Calculated properties

Formula & Space group & Case & Functional & Result \\
\hline
W4GeSi5 & Pmma & (001) surface, slab: large & RPBE & RPBE ΔE$_{ads}$(*C) 2.24 eV; RPBE ΔE$_{ads}$(*O) -0.03 eV; DFT-RPBE ΔΔE_ads(C − O) 2.26 eV \\
TiMo$_3$C$_4$ & R3m & - & DFT-r2SCAN & ΔH$_f$ -0.35 eV atom⁻¹ \\
Nb2WSe2S4 & Cm & - & optB86b-vdW & layer exfoliation energy 28.8 meV/Å^2 \\
K$_{16}$Cd$_8$Te$_{15}$ & C2 & - & r2SCAN+rVV10 & bulk elastic modulus 17 GPa \\